Task: estimate the PET-OMAD-S (machine-learned potential) result for BaTeSe2 (P4mm) (-2% biaxial strain in the (001) plane).
Answer: energy relative to the unstrained cell 9.685 meV/atom and mean in-plane stress, positive in tension -2.742 GPa

Task: estimate the PET-OMat-S (machine-learned potential) result for LaInO3 (P63/mmc) (+1.2% biaxial strain in the (0001) plane).
Answer: energy relative to the unstrained cell 2.239 meV/atom and mean in-plane stress, positive in tension 1.825 GPa

Task: estimate the MACE-MPA-0 (machine-learned potential) result for ScSbO4 (Cmmm) (-1% (010) biaxial strain).
Answer: energy relative to the unstrained cell 3.936 meV/atom and mean in-plane stress, positive in tension -5.269 GPa

Task: estimate the optB88-vdW result for 2H-WSe2 ([11-20]–[0001] shear strain: +4.5%).
Answer: energy relative to the unstrained cell 1.756 meV/atom and shear stress 0.554 GPa

Task: estimate the rev-vdW-DF2 result for AuPS2 (Pm) ((100) biaxial strain, ε∥ = +2%, ε⊥ = 0).
Answer: energy relative to the unstrained cell 6.754 meV/atom and mean in-plane stress, positive in tension 2.332 GPa

Task: estimate the PBEsol result for CuSn2GaO4 (C2/m) (+1% uniaxial strain along [001]).
Answer: energy relative to the unstrained cell 0.733 meV/atom and uniaxial stress, positive in tension 1.694 GPa

Q: What does HSE06+D3(BJ) give for Ta6Te3S (Amm2) (uniaxially strained by -3% along [010], zero transverse strain) (remark: doubtful)?
A: The energy relative to the unstrained cell is 17.34 meV/atom.

Task: estimate the PBEsol result for InB3N4 (P-43m) (+2% (111) biaxial strain).
Answer: energy relative to the unstrained cell 10.22 meV/atom and mean in-plane stress, positive in tension 10.43 GPa

Task: estimate the MEAM (force field) result for aluminum nitride (AlN) ((11-20) biaxial strain, ε∥ = -2.4%, ε⊥ = 0).
Answer: energy relative to the unstrained cell 20.34 meV/atom and mean in-plane stress, positive in tension -13.49 GPa

Q: What does BEEF-vdW give for Cd4RbP2As (R-3m) (+1% (0001) biaxial strain)?
A: The energy relative to the unstrained cell is 1.166 meV/atom and the mean in-plane stress, positive in tension is 0.845 GPa.

Task: estimate the MACE-MPA-0 (machine-learned potential) result for B3N2P (Imm2) (+1.2% biaxial strain in the (100) plane).
Answer: energy relative to the unstrained cell 3.714 meV/atom and mean in-plane stress, positive in tension 6.185 GPa

Q: What does MACE-MPA-0 (machine-learned potential) give for Cs2CaCd2S4 (C2/m) (-2.4% uniaxial strain along [100])?
A: The energy relative to the unstrained cell is 2.069 meV/atom and the uniaxial stress, positive in tension is -0.910 GPa.

Task: estimate the MACE-MPA-0+D3(BJ) (machine-learned potential) result for cesium scandium sulfide (CsScS2) (P63/mmc) (uniaxially strained by -4.5% along [1-100], zero transverse strain).
Answer: energy relative to the unstrained cell 14.24 meV/atom and uniaxial stress, positive in tension -4.078 GPa

Q: What does PET-OMat-S (machine-learned potential) give for Sc3Ni2Zn intermetallic (P4/mmm) (+2.4% (100) biaxial strain)?
A: The energy relative to the unstrained cell is 7.517 meV/atom and the mean in-plane stress, positive in tension is 2.931 GPa.

Q: What does PBEsol give for AlB2N3 (P3m1) (uniaxial strain ∥ [11-20]: -0.5%)?
A: The energy relative to the unstrained cell is 0.305 meV/atom and the uniaxial stress, positive in tension is -2.535 GPa.

Task: estimate the PET-OMat-S (machine-learned potential) result for ScGaAl2N4 (Cmmm) (+2.4% uniaxial strain along [100], other dimensions held).
Answer: energy relative to the unstrained cell 7.401 meV/atom and uniaxial stress, positive in tension 10.03 GPa

Task: estimate the AM05 result for NbRb2CsSe3Te (Cm) (uniaxial strain ∥ [010]: +2%).
Answer: energy relative to the unstrained cell 0.526 meV/atom and uniaxial stress, positive in tension 0.220 GPa

Q: What does LDA give for B1 PbS ((111) biaxial strain, ε∥ = +2%, ε⊥ = 0)?
A: The energy relative to the unstrained cell is 8.136 meV/atom and the mean in-plane stress, positive in tension is 2.650 GPa.

Task: estimate the PBEsol result for InAl2N3 (Imm2) (+3.6% biaxial strain in the (001) plane, other dimensions held).
Answer: energy relative to the unstrained cell 34.53 meV/atom and mean in-plane stress, positive in tension 12.15 GPa

Q: What does r²SCAN give for YSc2AlN4 (R-3m) (+1.6% biaxial strain in the (10-10) plane)?
A: The energy relative to the unstrained cell is 7.424 meV/atom and the mean in-plane stress, positive in tension is 6.328 GPa.

Q: What does MACE-MPA-0 (machine-learned potential) give for titanium silver boride (TiAgB) (Cmcm) (-2.4% (100) biaxial strain)?
A: The energy relative to the unstrained cell is 10.86 meV/atom and the mean in-plane stress, positive in tension is -5.650 GPa.

Task: estimate the SevenNet-l3i5+D3(BJ) (machine-learned potential) result for tantalum oxide (Ta2O5) (Pmmn) (+1.5% (001) biaxial strain).
Answer: energy relative to the unstrained cell 10.47 meV/atom and mean in-plane stress, positive in tension 7.709 GPa

Task: estimate the PET-MAD-S 1.6 (machine-learned potential) result for TlSe-type GaInTe2 (-2% (110) biaxial strain).
Answer: energy relative to the unstrained cell 3.577 meV/atom and mean in-plane stress, positive in tension -0.979 GPa

Q: What does r²SCAN give for tin silicide (SnSi3) (P3m1) ((0001) biaxial strain, ε∥ = +1.5%, ε⊥ = 0)?
A: The energy relative to the unstrained cell is 6.263 meV/atom and the mean in-plane stress, positive in tension is 2.747 GPa.

Q: What does LDA give for B4 MgSe ((0001) biaxial strain, ε∥ = +2%, ε⊥ = 0)?
A: The energy relative to the unstrained cell is 7.264 meV/atom and the mean in-plane stress, positive in tension is 2.133 GPa.

Q: What does LDA give for magnesium carbide (Mg2C3) (C2/m) (uniaxial strain ∥ [001]: +3.6%)?
A: The energy relative to the unstrained cell is 3.478 meV/atom and the uniaxial stress, positive in tension is 3.011 GPa.

Q: What does rev-vdW-DF2 give for hafnium selenide (HfSe2) (R-3m) (-1.5% (0001) biaxial strain)?
A: The energy relative to the unstrained cell is 5.084 meV/atom and the mean in-plane stress, positive in tension is -2.123 GPa.

Task: estimate the PBEsol result for Ga2In3P4As (Imm2) (-1.5% (001) biaxial strain).
Answer: energy relative to the unstrained cell 3.465 meV/atom and mean in-plane stress, positive in tension -1.588 GPa

Q: What does PET-OMAD-S (machine-learned potential) give for Cu3AsS4 (P-43m) (+0.8% (001) biaxial strain)?
A: The energy relative to the unstrained cell is 0.546 meV/atom and the mean in-plane stress, positive in tension is 0.604 GPa.

Q: What does SCAN give for AlNbO4 (I-4m2) (+2% biaxial strain in the (001) plane)?
A: The energy relative to the unstrained cell is 9.511 meV/atom and the mean in-plane stress, positive in tension is 6.783 GPa.

Task: estimate the PET-OMat-S (machine-learned potential) result for MgHfPd2 intermetallic (Fm-3m) (+2% (111) biaxial strain).
Answer: energy relative to the unstrained cell 8.201 meV/atom and mean in-plane stress, positive in tension 3.755 GPa

Q: What does r2SCAN+D3(BJ)-ATM give for strontium calcium oxide (SrCaO2) (I41/amd) (uniaxial strain ∥ [110]: -1.5%)?
A: The energy relative to the unstrained cell is 1.800 meV/atom and the uniaxial stress, positive in tension is -2.512 GPa.